cubic InAgKCsCl$_6$ in F$\bar{4}$3m, no. 216 by DFT (PBE) (remark: doubtful: it includes the strain energy of another functional's geometry) -> energy relative to the composition-weighted average of Cs$_2$AgInCl$_6$ and K$_2$AgInCl$_6$ in their Fm$\bar{3}$m forms 1.280 meV per atom